crystal & space group & system & theory & remark & result \\
\hline
C14 TaCo$_{2}$ & P6$_{3}$/mmc, hexagonal & without spin polarization & GGA-PBE & - & density of states within about 0.4 eV of the Fermi level 1.464 states/eV per atom; energy relative to the ferromagnetic start 0.03 meV per Co atom \\
monoclinic iron chloride FeCl$_{2}$ & C2/m, monoclinic & - & r2SCAN+rVV10 & not the ground state; doubtful & density of states within about 0.4 eV of the Fermi level 0.744 states/eV per atom \\
orthorhombic palladium nickel silicide Pd$_{3}$NiSi$_{8}$ & Pmmm, orthorhombic & keeping the Co$_{3}$NiSi$_{8}$ lattice & GGA-PBEsol & doubtful: the average over energy may be far from the value at the Fermi level itself, and can even change the other way & density of states within about 0.4 eV of the Fermi level 0.266 states/eV per atom \\
hexagonal tungsten molybdenum nitride WMo$_{2}$N$_{3}$ & P6$_{3}$/mmc, hexagonal & - & WC & - & density of states within about 0.4 eV of the Fermi level 0.454 states/eV per atom \\